Relaxed structures from a DFT study of interstitial O at the Si core of the Frank partial of vacancy type in SiC (P63mc)

They can include metastable forms and reference structures, such as a clean host or a free molecule. Learned potentials proposed many of the starting structures, and made any amorphous part.

The defect in the dipole's cell (C360OSi360), relaxed in r2SCAN:
721
Lattice="15.9459 -19.0004 0.0069 16.0182 19.0004 0.1043 0 0 12.3107" pbc="T T T"
C 14.194 -6.49 0.044
Si 24.801 -8.038 0.065
C 19.482 -6.548 0.059
Si 15.98 -5.931 0.058
Si 21.236 -5.865 0.066
Si 26.536 -5.285 0.078
C 16.025 -4.061 0.085
C 21.25 -4.005 0.075
C 10.707 -3.708 0.06
Si 17.787 -3.438 0.085
Si 12.546 -3.336 0.089
Si 22.984 -3.321 0.085
C 17.854 -1.566 0.108
C 23.058 -1.463 0.123
Si 16.118 -0.934 0.126
Si 21.281 -0.919 0.118
C 16.105 0.931 0.144
C 21.204 0.917 0.108
Si 19.489 1.554 0.118
C 8.987 2.865 0.114
C 24.686 3.134 0.114
Si 26.521 3.31 0.104
C 14.286 3.411 0.14
C 19.478 3.426 0.107
Si 10.732 3.746 0.142
Si 21.239 3.991 0.101
Si 16.025 4.057 0.123
C 10.689 5.606 0.108
Si 7.121 5.749 0.064
C 16.008 5.931 0.104
C 21.273 5.852 0.088
Si 12.458 6.374 0.107
Si 17.77 6.57 0.097
C 7.13 7.656 0.064
C 12.47 8.253 0.091
C 17.77 8.463 0.084
Si 10.662 8.681 0.085
Si 15.995 9.075 0.085
C 10.666 10.564 0.072
C 12.685 -1.511 0.163
Si 10.976 -0.869 0.218
Si 14.376 1.551 0.176
C 11.038 0.919 0.276
Si 24.274 1.366 0.326
Si 9.22 1.024 0.388
Si 6.359 0.23 1.225
C 7.999 -3.319 1.408
Si 4.463 -2.307 1.429
C 4.498 -0.357 1.357
C 16.793 -16.753 1.49
C 18.623 -14.199 1.526
C 13.24 -14.039 1.521
Si 15.037 -13.488 1.527
Si 20.412 -13.516 1.549
C 15.046 -11.571 1.548
C 9.736 -11.098 1.528
Si 13.289 -10.823 1.543
C 7.947 -8.387 1.508
Si 11.514 -8.148 1.541
C 6.167 -5.675 1.482
Si 7.972 -5.225 1.466
C 2.634 -2.903 1.461
Si 0.812 0.324 1.456
C 6.352 2.286 1.481
Si 2.674 2.88 1.481
C 20.405 -11.586 1.573
Si 18.611 -10.995 1.563
C 18.6 -9.097 1.577
C 13.267 -8.932 1.555
C 23.928 -8.745 1.603
Si 16.831 -8.458 1.573
Si 22.121 -8.305 1.594
C 16.843 -6.57 1.593
C 22.12 -6.438 1.603
C 11.519 -6.266 1.555
Si 18.609 -5.938 1.601
Si 13.338 -5.833 1.585
Si 23.869 -5.715 1.61
C 18.641 -4.067 1.619
C 13.394 -3.984 1.624
C 23.847 -3.901 1.612
Si 15.178 -3.418 1.629
Si 20.389 -3.407 1.621
Si 9.817 -3.012 1.602
Si 25.492 -2.977 1.601
C 29.128 -2.941 1.608
Si 24.209 -1.102 1.607
C 30.922 -0.31 1.593
C 25.286 0.444 1.601
Si 27.19 0.539 1.614
Si 22.161 1.521 1.613
C 27.377 2.518 1.614
Si 29.195 3.028 1.616
Si 8.039 3.309 1.628
C 22.084 3.378 1.639
C 8.031 5.22 1.615
C 23.932 5.667 1.634
C 13.37 5.841 1.649
C 18.639 5.932 1.636
Si 25.756 6.004 1.63
Si 9.778 6.098 1.64
Si 15.125 6.535 1.642
Si 20.416 6.505 1.632
C 9.799 7.982 1.626
Si 7.985 8.376 1.605
C 15.125 8.422 1.627
C 20.419 8.39 1.62
Si 23.995 8.722 1.621
Si 13.332 8.938 1.627
Si 18.658 9.075 1.62
C 13.324 10.838 1.614
C 18.645 10.975 1.608
Si 11.516 11.294 1.612
Si 22.205 11.414 1.606
Si 16.863 11.63 1.609
C 11.506 13.208 1.609
C 16.847 13.553 1.598
Si 13.227 14.078 1.605
Si 18.644 14.171 1.587
Si 14.989 16.747 1.589
C 15.267 -1.555 1.666
C 20.451 -1.551 1.651
Si 13.542 -0.915 1.699
Si 18.704 -0.935 1.653
C 13.558 0.926 1.728
C 18.668 0.928 1.661
Si 16.94 1.563 1.678
C 11.675 3.322 1.692
C 16.887 3.44 1.662
Si 23.871 3.827 1.653
Si 13.406 3.99 1.677
Si 18.636 4.055 1.651
C 9.946 -1.179 1.787
Si 11.822 1.507 1.789
C 8.761 -0.07 2.038
C 7.283 -0.563 2.61
Si 7.183 -2.512 2.903
Si 3.575 0.306 2.932
C 14.053 -16.692 3.039
Si 15.883 -16.097 3.036
Si 8.849 -7.849 3.046
C 8.833 -5.95 3.022
Si 5.316 -4.949 3.014
C 5.349 -3.004 2.976
C 1.73 -0.326 2.981
C 3.592 2.238 3.01
Si 5.409 2.909 3.03
C 15.921 -14.173 3.06
Si 17.719 -13.555 3.069
Si 12.389 -13.292 3.065
C 17.722 -11.637 3.095
C 12.391 -11.381 3.079
Si 15.947 -10.969 3.091
Si 21.268 -10.884 3.121
Si 10.641 -10.568 3.07
C 15.937 -9.075 3.107
C 21.255 -8.997 3.128
C 10.603 -8.677 3.075
Si 14.179 -8.366 3.101
Si 19.475 -8.434 3.122
Si 24.802 -8.041 3.146
C 14.195 -6.489 3.122
C 19.481 -6.548 3.138
C 24.805 -6.172 3.147
Si 15.981 -5.931 3.135
Si 21.237 -5.865 3.144
Si 10.661 -5.572 3.094
Si 26.523 -5.262 3.149
C 10.707 -3.708 3.138
C 26.494 -3.329 3.144
Si 28.166 -2.332 3.142
C 28.093 -0.27 3.131
Si 29.975 0.355 3.132
C 5.387 4.872 3.081
Si 7.121 5.748 3.142
C 7.13 7.655 3.141
C 10.666 10.561 3.149
C 21.306 10.848 3.146
Si 19.542 11.585 3.144
C 14.155 13.491 3.143
C 19.532 13.506 3.129
Si 15.936 14.184 3.136
C 15.913 16.114 3.125
Si 17.737 16.748 3.105
C 16.027 -4.061 3.163
C 21.252 -4.002 3.154
Si 17.79 -3.438 3.163
Si 12.546 -3.337 3.167
Si 22.992 -3.317 3.152
C 17.856 -1.566 3.189
C 12.683 -1.512 3.24
C 23.156 -1.428 3.153
Si 16.12 -0.935 3.205
Si 21.351 -0.905 3.168
C 16.113 0.929 3.222
C 21.274 0.917 3.176
Si 24.48 1.256 3.215
Si 19.539 1.544 3.19
C 8.986 2.865 3.192
C 24.722 3.104 3.158
Si 26.549 3.331 3.16
C 14.287 3.41 3.218
C 19.488 3.42 3.186
Si 10.731 3.746 3.22
Si 21.249 3.98 3.184
Si 16.027 4.056 3.2
C 26.614 5.256 3.163
C 10.688 5.605 3.185
C 21.276 5.85 3.172
C 16.008 5.93 3.182
Si 23.073 6.337 3.169
Si 12.458 6.374 3.185
Si 17.77 6.57 3.174
C 23.077 8.211 3.161
C 12.47 8.253 3.169
C 17.769 8.463 3.161
Si 10.662 8.68 3.163
Si 21.322 8.957 3.157
Si 15.994 9.076 3.163
C 15.978 10.98 3.15
Si 14.179 11.548 3.151
Si 10.975 -0.869 3.296
Si 14.38 1.55 3.254
C 11.037 0.919 3.353
Si 9.219 1.024 3.466
Si 6.359 0.23 4.303
C 4.498 -0.357 4.434
Si 7.972 -5.225 4.544
C 7.999 -3.319 4.486
C 2.635 -2.903 4.538
Si 4.463 -2.307 4.506
Si 0.798 0.324 4.531
C 16.791 -16.753 4.568
C 18.623 -14.2 4.604
C 13.244 -14.034 4.599
Si 15.039 -13.485 4.604
Si 20.411 -13.517 4.628
C 15.048 -11.569 4.626
C 9.735 -11.094 4.607
Si 18.611 -10.995 4.641
Si 13.292 -10.82 4.621
C 13.268 -8.93 4.634
C 7.948 -8.383 4.586
Si 11.515 -8.147 4.62
C 11.519 -6.266 4.634
C 6.167 -5.674 4.56
C 6.351 2.286 4.559
Si 2.671 2.879 4.558
C 20.405 -11.588 4.652
C 18.6 -9.097 4.656
C 23.927 -8.748 4.682
Si 16.831 -8.457 4.652
Si 22.121 -8.305 4.672
C 16.844 -6.568 4.672
C 22.12 -6.438 4.681
Si 18.61 -5.936 4.679
Si 13.338 -5.833 4.663
Si 23.868 -5.71 4.685
C 18.645 -4.064 4.697
C 13.394 -3.984 4.701
C 23.846 -3.893 4.689
Si 15.177 -3.419 4.706
Si 20.397 -3.401 4.696
Si 9.817 -3.012 4.68
Si 25.491 -2.963 4.688
C 29.116 -2.935 4.68
C 15.263 -1.556 4.741
C 20.488 -1.542 4.709
Si 24.231 -1.076 4.691
Si 18.728 -0.936 4.72
C 30.906 -0.308 4.664
C 25.358 0.442 4.681
Si 27.224 0.529 4.681
C 18.692 0.927 4.733
Si 22.258 1.478 4.722
C 27.386 2.529 4.69
Si 29.197 3.032 4.687
Si 8.038 3.309 4.706
C 22.108 3.347 4.712
C 16.889 3.438 4.738
Si 23.888 3.799 4.698
Si 18.638 4.052 4.723
C 8.03 5.219 4.693
C 23.939 5.652 4.699
C 13.37 5.841 4.726
C 18.639 5.931 4.712
Si 25.759 6.008 4.703
Si 9.778 6.097 4.717
Si 15.125 6.536 4.718
Si 20.414 6.508 4.704
C 9.799 7.981 4.703
Si 7.985 8.374 4.683
C 15.124 8.423 4.704
C 20.417 8.392 4.696
Si 23.996 8.728 4.698
Si 13.331 8.94 4.705
Si 18.657 9.076 4.697
C 13.322 10.841 4.691
C 18.645 10.976 4.686
Si 11.513 11.299 4.686
Si 22.205 11.416 4.684
Si 16.863 11.63 4.686
C 11.499 13.218 4.68
C 16.847 13.553 4.674
Si 13.222 14.087 4.679
Si 18.644 14.171 4.665
Si 14.979 16.753 4.663
Si 13.54 -0.916 4.775
C 13.557 0.926 4.803
Si 16.956 1.561 4.751
C 11.675 3.322 4.769
Si 13.406 3.99 4.753
C 9.946 -1.179 4.865
Si 11.821 1.507 4.865
C 8.761 -0.07 5.115
C 7.283 -0.562 5.687
Si 7.183 -2.512 5.981
Si 3.575 0.305 6.007
C 14.053 -16.692 6.118
Si 15.882 -16.097 6.113
C 15.921 -14.173 6.139
Si 17.719 -13.555 6.147
Si 12.388 -13.293 6.139
Si 10.641 -10.568 6.148
Si 8.849 -7.849 6.125
C 8.833 -5.95 6.101
Si 5.316 -4.949 6.092
C 5.349 -3.004 6.054
C 1.729 -0.326 6.054
Si 24.486 1.256 6.142
C 3.592 2.237 6.087
Si 5.409 2.909 6.107
C 17.722 -11.637 6.174
C 12.39 -11.382 6.156
Si 15.947 -10.969 6.169
Si 21.268 -10.884 6.199
C 15.937 -9.075 6.186
C 21.254 -8.997 6.206
C 10.602 -8.677 6.154
Si 14.179 -8.367 6.18
Si 19.475 -8.434 6.2
Si 24.802 -8.041 6.222
C 14.195 -6.49 6.2
C 19.481 -6.547 6.216
C 24.805 -6.172 6.223
Si 15.981 -5.931 6.213
Si 21.237 -5.865 6.221
Si 10.661 -5.572 6.172
Si 26.523 -5.263 6.225
C 16.026 -4.061 6.24
C 21.252 -4.002 6.233
C 10.707 -3.708 6.215
Si 17.789 -3.438 6.238
Si 12.546 -3.337 6.244
Si 22.992 -3.317 6.228
C 26.493 -3.329 6.23
Si 28.165 -2.332 6.22
C 23.155 -1.427 6.234
Si 21.351 -0.905 6.249
C 28.09 -0.27 6.226
Si 29.974 0.354 6.208
C 24.718 3.102 6.235
Si 26.548 3.33 6.227
Si 21.247 3.982 6.24
C 5.387 4.872 6.159
C 26.612 5.254 6.239
Si 7.121 5.748 6.22
C 21.275 5.851 6.239
Si 23.073 6.337 6.231
Si 17.77 6.57 6.249
C 7.13 7.655 6.22
C 23.077 8.211 6.234
C 12.47 8.253 6.246
C 17.769 8.463 6.238
Si 10.662 8.68 6.239
Si 21.322 8.957 6.233
Si 15.994 9.076 6.24
C 10.666 10.561 6.224
C 21.306 10.848 6.224
C 15.978 10.98 6.227
Si 14.179 11.548 6.226
Si 19.542 11.585 6.222
C 14.155 13.491 6.216
C 19.532 13.506 6.206
Si 15.936 14.184 6.211
C 15.913 16.114 6.198
Si 17.737 16.748 6.18
C 17.855 -1.566 6.251
C 12.683 -1.512 6.318
Si 16.119 -0.935 6.274
C 16.111 0.929 6.29
C 21.274 0.919 6.27
Si 19.537 1.546 6.27
Si 14.379 1.55 6.326
C 8.986 2.865 6.269
C 14.287 3.41 6.294
C 19.487 3.421 6.26
Si 10.731 3.746 6.297
Si 16.027 4.056 6.275
C 10.688 5.605 6.263
C 16.008 5.93 6.258
Si 12.458 6.374 6.262
Si 10.975 -0.869 6.374
C 11.037 0.919 6.43
Si 9.219 1.024 6.543
Si 6.359 0.23 7.38
C 4.498 -0.357 7.511
C 16.793 -16.753 7.645
C 6.167 -5.675 7.638
Si 7.972 -5.225 7.622
C 7.999 -3.319 7.563
C 2.634 -2.903 7.615
Si 4.463 -2.307 7.583
Si 0.811 0.324 7.606
C 6.352 2.286 7.636
Si 2.674 2.88 7.636
C 18.623 -14.199 7.683
C 13.239 -14.04 7.676
Si 15.037 -13.488 7.68
Si 20.412 -13.516 7.706
C 15.045 -11.572 7.703
C 20.405 -11.586 7.731
C 9.736 -11.099 7.685
Si 18.611 -10.995 7.719
Si 13.289 -10.823 7.699
C 18.6 -9.097 7.734
C 13.267 -8.932 7.713
Si 16.831 -8.458 7.73
C 7.947 -8.387 7.664
Si 22.121 -8.305 7.749
Si 11.514 -8.148 7.699
C 11.519 -6.267 7.712
Si 13.338 -5.833 7.741
C 30.921 -0.31 7.733
Si 27.185 0.539 7.75
Si 23.868 3.826 7.747
Si 18.644 14.171 7.742
Si 14.988 16.747 7.737
C 23.928 -8.745 7.76
C 16.843 -6.57 7.75
C 22.12 -6.438 7.759
Si 18.609 -5.938 7.757
Si 23.869 -5.715 7.76
C 18.64 -4.067 7.775
C 13.394 -3.984 7.779
C 23.846 -3.9 7.766
Si 15.178 -3.418 7.783
Si 20.389 -3.408 7.77
Si 9.817 -3.012 7.758
Si 25.492 -2.977 7.775
C 29.127 -2.94 7.753
C 15.267 -1.555 7.816
C 20.45 -1.551 7.765
Si 24.207 -1.105 7.779
Si 18.702 -0.935 7.786
C 25.274 0.447 7.77
C 18.665 0.929 7.802
Si 22.137 1.528 7.836
Si 16.938 1.563 7.823
C 27.375 2.517 7.765
Si 29.193 3.027 7.758
Si 8.039 3.309 7.783
C 11.675 3.322 7.846
C 16.886 3.44 7.814
C 22.079 3.383 7.786
Si 13.406 3.99 7.83
Si 18.635 4.055 7.797
C 8.031 5.219 7.771
C 23.931 5.666 7.765
C 13.37 5.841 7.804
C 18.639 5.932 7.788
Si 25.755 6.003 7.776
Si 9.778 6.098 7.795
Si 15.125 6.535 7.795
Si 20.415 6.505 7.779
C 9.799 7.982 7.78
Si 7.985 8.376 7.761
C 15.125 8.421 7.782
C 20.419 8.39 7.773
Si 23.995 8.722 7.775
Si 13.332 8.938 7.782
Si 18.658 9.075 7.774
C 13.324 10.838 7.767
C 18.645 10.975 7.763
Si 11.516 11.293 7.76
Si 22.205 11.414 7.761
Si 16.863 11.63 7.763
C 11.506 13.208 7.751
C 16.847 13.553 7.751
Si 13.227 14.078 7.752
C 9.946 -1.179 7.943
Si 13.542 -0.915 7.852
C 13.558 0.926 7.878
Si 11.821 1.507 7.942
C 8.761 -0.07 8.193
C 7.283 -0.562 8.765
C 5.349 -3.004 9.131
Si 7.183 -2.512 9.058
C 1.733 -0.326 9.132
Si 3.578 0.306 9.085
Si 24.263 1.365 9.057
C 14.055 -16.693 9.193
Si 15.892 -16.093 9.19
C 15.919 -14.173 9.216
Si 17.72 -13.554 9.225
Si 12.379 -13.304 9.214
C 12.385 -11.391 9.234
Si 15.944 -10.972 9.246
Si 10.637 -10.573 9.227
C 10.602 -8.681 9.232
Si 8.848 -7.851 9.202
C 8.833 -5.951 9.178
Si 10.661 -5.573 9.25
Si 5.316 -4.949 9.169
C 3.594 2.238 9.165
Si 5.41 2.909 9.185
C 5.387 4.872 9.237
C 17.72 -11.637 9.251
Si 21.269 -10.881 9.278
C 15.936 -9.077 9.264
C 21.257 -8.991 9.286
Si 14.179 -8.368 9.257
Si 19.475 -8.434 9.279
Si 24.801 -8.038 9.303
C 14.194 -6.49 9.278
C 19.482 -6.548 9.295
C 24.807 -6.164 9.303
Si 15.98 -5.931 9.291
Si 21.236 -5.865 9.298
Si 26.536 -5.286 9.296
C 16.025 -4.061 9.317
C 21.249 -4.005 9.312
C 10.707 -3.708 9.293
Si 17.787 -3.438 9.316
C 26.519 -3.358 9.298
Si 12.546 -3.336 9.322
Si 22.983 -3.32 9.296
Si 28.188 -2.369 9.293
C 17.854 -1.565 9.333
C 23.056 -1.46 9.267
Si 21.278 -0.919 9.298
C 28.11 -0.283 9.277
Si 30.03 0.361 9.271
C 21.193 0.916 9.336
Si 19.481 1.555 9.343
C 8.987 2.865 9.347
C 24.684 3.13 9.28
Si 26.52 3.308 9.282
C 19.476 3.427 9.34
Si 21.236 3.994 9.327
C 26.604 5.232 9.32
C 10.689 5.606 9.341
Si 7.121 5.748 9.297
C 16.008 5.93 9.336
C 21.272 5.854 9.323
Si 23.072 6.328 9.314
Si 12.458 6.374 9.34
Si 17.77 6.57 9.327
C 7.13 7.656 9.297
C 23.078 8.203 9.314
C 12.47 8.253 9.324
C 17.77 8.463 9.315
Si 10.662 8.681 9.317
Si 21.322 8.954 9.311
Si 15.995 9.075 9.317
C 10.666 10.563 9.302
C 21.306 10.846 9.301
C 15.979 10.979 9.305
Si 14.18 11.545 9.304
Si 19.542 11.584 9.299
C 14.155 13.488 9.294
C 19.532 13.505 9.284
Si 15.937 14.182 9.289
C 15.915 16.114 9.277
Si 17.74 16.748 9.258
C 12.685 -1.511 9.395
Si 16.117 -0.934 9.354
C 16.105 0.931 9.37
Si 14.375 1.551 9.405
C 14.286 3.411 9.372
Si 10.732 3.746 9.375
Si 16.025 4.057 9.353
Si 10.976 -0.869 9.451
C 11.038 0.919 9.508
Si 9.22 1.024 9.621
Si 6.36 0.23 10.458
C 7.999 -3.32 10.641
C 4.499 -0.357 10.589
C 16.794 -16.753 10.722
C 7.947 -8.389 10.741
C 6.167 -5.676 10.715
Si 7.972 -5.226 10.699
C 2.635 -2.903 10.693
Si 4.464 -2.307 10.661
Si 0.817 0.324 10.686
C 6.352 2.286 10.714
Si 2.676 2.88 10.713
C 18.624 -14.199 10.76
C 13.226 -14.054 10.754
Si 15.035 -13.495 10.759
Si 20.412 -13.516 10.783
C 15.041 -11.578 10.781
C 20.405 -11.586 10.807
C 9.731 -11.107 10.762
Si 18.611 -10.995 10.796
Si 13.286 -10.826 10.776
C 18.6 -9.097 10.811
C 13.266 -8.934 10.789
C 23.929 -8.745 10.837
Si 16.831 -8.458 10.807
Si 22.128 -8.293 10.827
Si 11.514 -8.149 10.775
C 16.842 -6.57 10.827
C 22.136 -6.416 10.836
C 11.519 -6.267 10.789
Si 18.607 -5.938 10.834
Si 13.338 -5.833 10.818
Si 23.889 -5.672 10.84
C 23.897 -3.817 10.844
Si 9.817 -3.012 10.835
Si 25.592 -2.98 10.842
C 29.131 -2.945 10.835
O 25.399 -1.332 10.844
C 30.923 -0.308 10.818
Si 27.551 0.546 10.837
C 27.33 2.459 10.845
Si 29.211 3.019 10.842
C 8.031 5.22 10.848
Si 7.985 8.376 10.838
C 13.325 10.837 10.846
C 18.645 10.975 10.841
Si 11.517 11.291 10.842
Si 22.204 11.413 10.839
Si 16.863 11.629 10.842
C 11.505 13.205 10.836
C 16.847 13.553 10.83
Si 13.229 14.071 10.834
Si 18.645 14.171 10.82
Si 14.993 16.746 10.818
C 18.638 -4.066 10.852
C 13.394 -3.984 10.856
Si 15.177 -3.418 10.861
Si 20.386 -3.407 10.851
C 15.267 -1.554 10.896
C 20.454 -1.546 10.864
Si 13.542 -0.915 10.931
Si 18.699 -0.934 10.876
Si 23.799 -0.901 10.85
C 18.652 0.93 10.889
C 23.812 0.875 10.85
Si 22.033 1.495 10.872
Si 16.928 1.563 10.907
Si 8.039 3.309 10.861
C 11.675 3.322 10.924
C 22.075 3.344 10.867
C 16.882 3.441 10.893
Si 23.866 3.782 10.855
Si 13.406 3.99 10.909
Si 18.629 4.058 10.88
C 23.926 5.635 10.855
C 13.371 5.842 10.882
C 18.637 5.934 10.868
Si 25.748 5.991 10.858
Si 9.779 6.098 10.873
Si 15.126 6.535 10.874
Si 20.413 6.509 10.861
C 9.799 7.983 10.858
C 15.126 8.421 10.86
C 20.418 8.392 10.852
Si 23.994 8.72 10.853
Si 13.333 8.937 10.86
Si 18.657 9.075 10.853
C 9.947 -1.179 11.021
C 13.557 0.927 10.958
Si 11.821 1.507 11.021
C 8.762 -0.07 11.271
C 7.284 -0.562 11.843
Si 7.183 -2.512 12.136
Si 5.316 -4.949 12.247
C 5.349 -3.004 12.209
C 1.733 -0.326 12.212
Si 3.578 0.306 12.164
C 3.594 2.238 12.243
C 14.055 -16.693 12.274
Si 15.892 -16.093 12.269
C 15.92 -14.173 12.293
Si 17.72 -13.554 12.302
Si 12.38 -13.303 12.3
C 17.72 -11.637 12.328
C 12.386 -11.39 12.312
Si 15.944 -10.972 12.324
Si 10.638 -10.572 12.302
C 15.936 -9.077 12.339
C 10.602 -8.68 12.308
Si 14.179 -8.368 12.333
Si 8.848 -7.851 12.279
C 8.833 -5.951 12.256
Si 10.661 -5.573 12.327
Si 5.41 2.909 12.263
C 5.387 4.872 12.314
Si 17.74 16.748 12.338
Si 21.269 -10.881 12.353
C 21.257 -8.991 12.358
Si 19.475 -8.434 12.355
C 24.807 -6.164 12.377
C 26.519 -3.358 12.386
Si 28.189 -2.368 12.38
C 28.113 -0.284 12.391
Si 30.032 0.362 12.377
C 26.605 5.233 12.393
Si 23.073 6.328 12.396
C 23.078 8.204 12.392
Si 21.322 8.954 12.39
C 21.306 10.846 12.38
C 15.979 10.979 12.383
Si 14.18 11.545 12.384
Si 19.542 11.584 12.378
C 14.155 13.488 12.375
C 19.532 13.505 12.362
Si 15.937 14.182 12.368
C 15.915 16.114 12.357
